Simulation summary

the gas-phase dissociative ionization e⁻ + CoOCl2 → CoOCl⁺ + Cl + 2 e⁻ / B2GP-PLYP-D3(BJ)//ωB97X-D3(BJ) (remark: not checked against measurements; a ground state's spin is unsure; spin-contaminated; an electronic state is unsure) / thermochemical threshold Eth(0 K) 13.00 eV
silicon carbide (P63mc), cleavage along a (0001) plane decorated with H interstitials, 4H structure, 12.2 H/nm² = 1 H per 2D primitive cell, cell charge q = 0, cleaved across a 1.89 Å interlayer gap into one Si- and one C-terminated surface / r²SCAN (remark: the guests by themselves already part the crystal) / rigid decohesion energy at an opening of 0.25 Å 0.007 J/m2 / rigid decohesion energy at an opening of 0.45 Å 0.016 J/m2 / rigid decohesion energy at an opening of 0.65 Å 0.026 J/m2 / rigid decohesion energy at an opening of 0.9 Å 0.038 J/m2 / rigid decohesion energy at an opening of 1.4 Å 0.058 J/m2 / rigid decohesion energy at an opening of 2.2 Å 0.079 J/m2
amorphous SiO2 with 4.1 OH per 100 Å² of surface, reaction O-[C3H9Si]* + Hf(MeCp)2Me(OMe) → O-Hf(MeCp)2(OMe)* + [C3H9Si]Me (Hf(MeCp)2Me(OMe) = methoxo(methyl)bis(methylcyclopentadienyl)hafnium) at a full inhibitor layer of (dimethylamino)trimethylsilane (bound by SiMe3(NMe2) + H* → SiC3H9* + C2H7N; 2.8 per nm²), less one molecule per cell,, 1.45 nm² slab cell, gas phase at 10 Pa / transition-state theory on optB88-vdW//r2SCAN+rVV10 (remark: not checked against measurements; a spectator ligand has slipped on or left its metal; an unconfirmed saddle; one patch of a glass that a learned potential made; the separated products may be too high; the slab has a lower form; with estimated vibrations) / log10 of the net rate per site in s⁻¹ at 150 °C, for this reaction in the absence of competing ones -18.5 / log10 of the net rate per site in s⁻¹ at 250 °C, for this reaction in the absence of competing ones -15.7 / log10 of the net rate per site in s⁻¹ at 350 °C, for this reaction in the absence of competing ones -13.8
isolated slab with 8 metal-atom layers built from bulk ferroelectric Pca21 ZrO2 in the (101) orientation, P ∥ c, 4 H2O(ads) per face, 37 Å² cell / r2SCAN+rVV10 (remark: not checked against measurements; it may have no barrier to the lower form; only metastable) / average metal–oxygen bond distance for O bonded to 3 cations at the negatively poled surface 2.11 Å / average Bader charge of O bonded to 3 cations at the negative polar face -1.32 e / mean bond distance to the cation for 1-coordinate OH on the negatively polarised face 2.10 Å / avg. Bader partial charge of OH (bound to 1 cation, negative polar surface) -0.67 e / average bond length of OH coordinated to 2 cations on the negatively polarized surface 2.16 Å / mean Bader charge of μ_2-OH on the face at the negative end of the polarization -0.69 e